DFT results

clean Mo(110) vs. amorphous TiO2 with 4.1 OH/nm², initial uptake of MoCl5 after the inhibitor 3-hexyne (100 Pa; a full layer wherever it stays), P_prec = 10 Pa
functional: transition-state theory on optB88-vdW//r2SCAN+rVV10 (no better than guessing on published processes)
remark: r2SCAN+rVV10 missed its lab check on sticking probabilities; first steps on ideal surfaces, not a film's selectivity; one patch of a glass that a learned potential made; the limits are for a further step that takes 1 s or no time; this approach missed its lab check on selectivity; uptake on Mo(110) is rough; uptake on TiO2 is rough
lower limit of the common logarithm of the Mo(110)-to-TiO2 uptake-rate ratio at 400 °C: -4.4
lower limit of the common logarithm of the Mo(110)-to-TiO2 uptake-rate ratio at 550 °C: -6.2
upper bound for the uptake rate on Mo(110) relative to that on TiO2, as log10, at 400 °C: 0.1
upper bound for the uptake rate on Mo(110) relative to that on TiO2, as log10, at 550 °C: 0.4